Calculated properties

HSE run on an adatom of In on free-standing monolayer phosphorene (remark: depends on the cell's size; not checked against measurements) finished: E_f(q = 0), referenced to bulk In = 1.03 eV
rev-vdW-DF2 run on Re substituting for W in an isolated 2H-WSe₂ monolayer biaxially compressed by 2% (remark: not checked against measurements) finished: E_form (neutral, hcp Re and bcc W references) = 1.52 eV
r²SCAN+rVV10 run on Sb on W's site in free-standing monolayer 2H-WS2 (remark: a lower bound, as the guest's own compounds aren't counted; not checked against measurements) finished: neutral defect formation energy under W-rich conditions, with μ_Sb referenced to solid Sb = 5.90 eV, neutral defect formation energy under S-rich conditions, with μ_Sb referenced to solid Sb = 3.35 eV
rev-vdW-DF2 run on In on Sn's site beside a vacancy of S in free-standing monolayer 1T-SnS2 (remark: not checked against measurements) finished: formation energy when neutral (from solid In, α-Sn and α-S) = 1.30 eV
rev-vdW-DF2 run on gold ad-atom on a free-standing GaSe sheet one layer thick (remark: not checked against measurements) finished: E_form (neutral, fcc Au reference) = 2.46 eV
HSE run on free-standing SnO monolayer with In at the Sn site (remark: a lower bound, as the guest's own compounds aren't counted; not checked against measurements) finished: neutral defect formation energy under Sn-rich conditions, with μ_In referenced to solid In = 0.74 eV, neutral defect formation energy under O-rich conditions, with μ_In referenced to solid In = -1.61 eV
r²SCAN+rVV10 run on Se-substitutional Cl in freestanding ML 1T-PtSe₂ (remark: not checked against measurements) finished: formation enthalpy of the neutral defect with respect to Cl₂(g) and Se(s) = 0.30 eV
rev-vdW-DF2 run on Mo-site Pd in free-standing 2H-MoTe₂ single layer (remark: its spin or shape changed in this method; a lower bound, as the guest's own compounds aren't counted; not checked against measurements) finished: ΔEf, neutral charge state, Mo-rich, Pd supplied by fcc Pd = 2.14 eV, ΔEf, neutral charge state, Te-rich, Pd supplied by fcc Pd = 1.60 eV
rev-vdW-DF2 run on Cu replacing one Pd atom in isolated 1L pentagonal PdSe₂ (remark: not checked against measurements) finished: formation energy when neutral (from fcc Cu and fcc Pd) = 0.94 eV
rev-vdW-DF2 run on Re_Mo–V_S complex in free-standing monolayer 2H-MoS₂ (remark: a lower bound, as the guest's own compounds aren't counted; not checked against measurements) finished: neutral defect formation energy under Mo-rich conditions, with μ_Re referenced to hcp Re = 2.60 eV, neutral defect formation energy under S-rich conditions, with μ_Re referenced to hcp Re = 1.26 eV
r²SCAN+rVV10 run on substitutional C on the Se site in a freestanding puckered GeSe monolayer (remark: not checked against measurements) finished: formation energy when neutral (from graphite and solid Se) = 3.82 eV
HSE run on S-substitutional As in freestanding ML 1T-HfS₂ (remark: not checked against measurements) finished: neutral-defect formation energy with μ_As from solid As and μ_S from α-S = 3.21 eV
r²SCAN+rVV10 run on free-standing InSe monolayer with Be at the In site (remark: not checked against measurements) finished: formation energy when neutral (from hcp Be and solid In) = 0.95 eV
rev-vdW-DF2 run on free-standing GaS monolayer with Mg at the Ga site (remark: a lower bound, as the guest's own compounds aren't counted; not checked against measurements) finished: neutral defect formation energy under Ga-rich conditions, with μ_Mg referenced to hcp Mg = 0.09 eV, neutral defect formation energy under S-rich conditions, with μ_Mg referenced to hcp Mg = -1.18 eV
HSE run on F adatom defect on a suspended 1T-ZrSe₂ monolayer (remark: depends on the cell's size; not checked against measurements) finished: formation energy of the neutral defect relative to gas-phase F₂ = -1.91 eV
r²SCAN+rVV10 run on Al adatom defect on a suspended 1T-HfSe₂ monolayer (remark: depends on the cell's size; not checked against measurements) finished: E_form (neutral, fcc Al reference) = 1.43 eV
rev-vdW-DF2 run on substitutional Zn on the Sn site in a freestanding puckered SnS monolayer (remark: a lower bound, as the guest's own compounds aren't counted; not checked against measurements) finished: neutral defect formation energy under Sn-rich conditions, with μ_Zn referenced to hcp Zn = 0.04 eV, neutral defect formation energy under S-rich conditions, with μ_Zn referenced to hcp Zn = -0.79 eV
HSE run on Se-site O in free-standing 2H-MoSe₂ single layer (remark: a lower bound, as the guest's own compounds aren't counted; not checked against measurements) finished: E_f (q = 0, Mo-rich, μ_O from O₂ gas) = -2.30 eV, E_f (q = 0, Se-rich, μ_O from O₂ gas) = -1.15 eV
rev-vdW-DF2 run on free-standing GaTe monolayer with Cl at the Te site (remark: a lower bound, as the guest's own compounds aren't counted; not checked against measurements) finished: E_f (q = 0, Ga-rich, μ_Cl from Cl₂ gas) = -0.49 eV, E_f (q = 0, Te-rich, μ_Cl from Cl₂ gas) = 0.09 eV
HSE run on Janus 2H WSSe monolayer (no substrate) with substitutional Se_W (remark: not checked against measurements) finished: formation energy when neutral (from solid Se and bcc W) = 6.17 eV
r²SCAN+rVV10 run on vacancy of S beside a vacancy of S in the same plane in free-standing monolayer MoSSe (Janus 2H) (remark: the same atoms are lower as another defect; not checked against measurements) finished: q = 0 formation energy w.r.t. α-S = 6.33 eV
rev-vdW-DF2 run on H_N defect in a freestanding h-BN monolayer (remark: depends on the cell's size; a lower bound, as the guest's own compounds aren't counted; not checked against measurements) finished: E_f (q = 0, B-rich, μ_H from H₂ gas) = 3.43 eV, E_f (q = 0, N-rich, μ_H from H₂ gas) = 5.98 eV
HSE run on W-site Mo in free-standing 2H-WTe₂ single layer (remark: a lower bound, as the guest's own compounds aren't counted; not checked against measurements) finished: E_form of the neutral defect, W-rich, Mo reference: bcc bulk = -0.62 eV, E_form of the neutral defect, Te-rich, Mo reference: bcc bulk = -1.01 eV
r²SCAN+rVV10 run on freestanding β-phase ZrNCl monolayer with one N atom replaced by C (remark: not checked against measurements) finished: formation energy when neutral (from graphite and N2 gas) = 4.37 eV